Simulation summary

| Formula | Symmetry | Method | Result |
|---|---|---|---|
| monoclinic La₆GeSe₂S₃ | C2/m | r2SCAN+rVV10 | shear elastic modulus 42.0 GPa; elastic modulus (E) 107 GPa; Poisson's coefficient ν 0.27; calculated density 5.92 g/cm^3; B 77.3 GPa; universal elastic anisotropy index 1.8 |
| tetragonal BaPdCu₅P₂ | P4/mmm | DFT-r2SCAN | bulk resistivity times mean free path along the axis where the product is largest 47.2 ×10⁻¹⁶ Ω m² |
| PuI2Br6 | C2/c | r2SCAN+rVV10 | Pu local moment 4.05 Bohr magnetons |
| monoclinic Mg₂Pd₂Ga | C2/c | DFT-r2SCAN | minimum palladium–gallium bond distance d_min 2.46 Å; minimum magnesium–palladium bond distance d_min 2.79 Å |
| Tl3Pb4 | I4/mmm | DFT-r2SCAN | intensity reflection coefficient at 450 nm 72 %; intensity reflection coefficient at 550 nm 72 %; intensity reflection coefficient at 633 nm 70 %; intensity reflection coefficient at 650 nm 70 % |
| monoclinic Ca₂V₂O₇ | C2/m | DFT-r2SCAN | electron DOS effective mass 6.7 mₑ; N_c at 300 K 4.3e+20 cm^-3; energy separation between the two lowest conduction bands 0.00 eV; hole mass 4.7 mₑ; hole DOS mass m_dh 7.3 mₑ; VB effective density of states at 300 K 5e+20 cm^-3 |
| KNdP4O12 | P21 | DFT-r2SCAN | electron DOS effective mass 0.58 mₑ; N_c at 300 K 1.1e+19 cm^-3; energy separation between the two lowest conduction bands 0.38 eV; hole mass 6.0 mₑ; hole DOS mass m_dh 8.9 mₑ; VB effective density of states at 300 K 6.7e+20 cm^-3 |
| (NH4)2SrFe(CN)6 | P21/c | DFT-HSE06 | calculated smallest direct band-gap energy E_g,dir 5.96 eV; bandgap calculated with spin–orbit coupling (SOC) 5.90 eV |